Calculated properties

HSE06 (partly with r2SCAN force constants) + T-matrix and Boltzmann transport predicts that a Pt_In center in indium phosphide (q = -1, n_def = 1 × 10²⁰ cm⁻³, no scattering by free carriers) (remark: the same calculation in r2SCAN missed its lab check on dopants that give free carriers; the defect's scattering is probably a little low; rough, as its electronic state depends on the k-points; the force constants are rough) has a defect contribution to the mean phonon scattering rate at 0.5 THz of 0.11 ns⁻¹, a defect contribution to the mean phonon scattering rate at 1 THz of 4.8 ns⁻¹, a defect contribution to the mean phonon scattering rate at 1.5 THz of 51 ns⁻¹, a defect contribution to the mean phonon scattering rate at 2 THz of 53 ns⁻¹ and a defect contribution to the mean phonon scattering rate at 3 THz of 39 ns⁻¹. r2SCAN with semicore states predicts that an In atom (bonded to 5 O at 2.06 to 2.45 Å) in amorphous InGaZnO4 generated with a cooling rate of 3 K/ps (quenched, defect-free, sample ID 4) (remark: such values missed their lab check, which had only other elements; a learned potential made the glass) has a ¹¹⁵In NQCC (C_Q) of 310 MHz. TASK on r2SCAN geometries gives SiC (polytype 3C, space group F-43m, dopant As, C-site dopant occupancy 6.25%, concentration 3.0×10²¹ cm⁻³) (neutral dopants in a periodic supercell, undoped r2SCAN lattice parameters, without SOC) (remark: not checked against measurements) a shift with doping of the lowest-lying state of the split conduction band minimum (CBM) of -0.927 eV, a spectral weight of the lowest level of the split conduction band edge of 32 %, a doping-induced shift of the second-lowest level of the split conduction band edge of 0.071 eV and a spectral weight of the second-lowest sublevel of the split CBM of 66 %. optB88-vdW//r2SCAN+rVV10 predicts that bis(ethylcyclopentadienyl)ruthenium adsorbed on a full inhibitor layer of (dimethylamino)trimethylsilane (bound by SiMe3(NMe2) + H* → SiC3H9* + C2H7N; 2.0 per nm²) on β-Si3N4(0001) with 6.0 OH and 6.0 NH per nm² (1.50 nm² cell) (remark: not checked against measurements; the slab has a lower form) has a non-dissociative adsorption energy (negative if bound) of -0.85 eV. LDA on r2SCAN+rVV10 geometries predicts that a freestanding (001)-oriented monoclinic ZrO2 (P21/c) thin film with a thickness of 6 cation layers (4 H2O adsorbed on each surface per 27 Å² cell) (remark: not checked against measurements; some molecules are loosely bound and turn easily; sensitive to the arrangement of H) has an absolute vacuum-level difference between the two surfaces of 0.01 eV. HSE06+D3(BJ)//r2SCAN+rVV10 predicts that the clean GaAs(110) surface with an adsorbed Ag_6 cluster (most stable structure located, not reacted with the substrate) (remark: the same calculation in r2SCAN+rVV10 missed its lab check; a larger cell may hold a lower, longer shape; the flat form isn't level) has an Eb/n relative to isolated adatoms (positive = attractive) of 0.60 eV, a per-atom atomisation energy of the adsorbed cluster into gas-phase atoms, leaving the clean slab of 2.35 eV and an energy cost of dividing into two surface-bound clusters with 4 and 2 atoms of 0.41 eV. harmonic transition-state theory on optB88-vdW//rev-vdW-DF2 gives CH3C(O)CHC(CH2)O detachment on Ni/Si-terminated NiSi(111) (Ni(CH3C(O)CHC(CH2)O)(acac) → Ni(acac) + CH3C(O)CHC(CH2)O, all species adsorbed) (acac: acetylacetonate) (remark: the same calculation in rev-vdW-DF2 missed its lab check on barriers; close to its periodic image, so may depend on the cell's size; the surface itself rearranges; the barrier may be too low, as DFT didn't follow the whole path) a log₁₀ of the forward rate constant kf (s⁻¹) at 200 °C of 5.9, a log₁₀ of the forward rate constant kf (s⁻¹) at 300 °C of 7.1 and a log₁₀ of the forward rate constant kf (s⁻¹) at 400 °C of 7.9. rev-vdW-DF2 predicts that N2 on Mo(110) with 12.5 preadsorbed NH per nm² (1.12 nm² of surface per periodic cell) has a nearest surface Mo distance from adsorbate N of 2.06 Å and an internal N-N bond length of the adsorbate of 1.13 Å. r2SCAN+rVV10 gives bis(ethylcyclopentadienyl)ruthenium adsorbed on a full inhibitor layer of butyltrihydroxysilane (bound by Si(nBu)(OH)3 → SiC4H11O3* + ½ H2; 5.6 per nm²) on bare TiN(100) (1.78 nm² cell) (remark: not checked against measurements; its electronic state is in doubt) a non-dissociative adsorption energy (negative if bound) of -0.49 eV. B2GP-PLYP-D3(BJ)//ωB97X-D3(BJ) gives the gas-phase dissociation Mo(cod)(CO)4 → Mo(cod)(CO)3 + CO (cod: 1,5-cyclooctadiene) (remark: not checked against measurements) a bond dissociation energy (BDE) at 0 K of 1.64 eV. PBEsol on r2SCAN+rVV10 geometries gives a short-circuited Pt(001)/PbTiO3(001)/Pt(001) capacitor with a tetragonal P4mm film (17 cation planes thick, ending in PbO, fcc Pt strained to fit the film, abrupt single-domain model, with Ca in place of all the outermost cations at its top interface, polarized away from the top interface) (remark: the same calculation in HSE06 missed its lab check) an electron Schottky barrier height with polarization pointing away from the interface of 1.26 eV, an electron barrier Φe at the interface with positive bound polarization charge of 0.83 eV, a hole Schottky barrier height with polarization pointing away from the interface of 0.40 eV and a Φp (P pointing toward the interface) of 0.84 eV. ωB97X-D3(BJ) predicts that gaseous Pd(PMe3)⁺ (doublet, cation of: (trimethylphosphine)palladium) has a Pd–P distance of 2.246 Å. r2SCAN-D4/SMD//B3LYP-D4 predicts that the breaking of the Si-O bond in a cluster model of SiO2, Si(OH)2F-OSi(OH)3, on reaction with HF2⁻ in the aqueous phase (associative attack at 1 molar etchant, with 3 more water molecules included explicitly) (remark: this method missed its lab check; the change with temperature is unreliable) has a base-10 logarithm of the per-bond Eyring rate in s⁻¹ at 80 °C and an etchant concentration of 1 mol L⁻¹ of 6.0. r2SCAN+rVV10 gives (2,4-dimethylpentadienyl)(ethylcyclopentadienyl)ruthenium adsorbed on amorphous HfO2 with 6.7 OH per nm² (molecular adsorbate, areal density 0.84 nm⁻²) (remark: one small patch, and a learned potential made the glass) a deformation energy of the substrate of 0.10 eV, an adsorbate preparation energy of 0.04 eV, an E_int between the deformed adsorbate and surface of -1.56 eV and an Ec^nl contribution to E_ads of -0.83 eV. RPBE//rev-vdW-DF2 gives the reaction HCOOH* → CHOH* + O* on Co(0001) (remark: the barrier may be far too high, as the path may not begin at the reactant's lowest pose) a barrier height from the adsorbed reactant to the transition state of 1.11 eV and a transition-state level on the energy profile, with the gas-phase reactant as zero of 1.07 eV. B3LYP-D4/C-PCM gives the second intermediate in the aqueous cleavage of the Si-N bond of SiF3-NHSiH3 (a cluster model of silicon nitride) by NH2OH (by its O) (3 further explicit waters, etchant at 1 mol/L, associative path; at this point: adduct) a Si(central)–N(leaving) bond length of 1.710 Å, a new Si–O bond length of 1.732 Å and an angle subtended at the central atom by the added group and the leaving group of 124 degrees.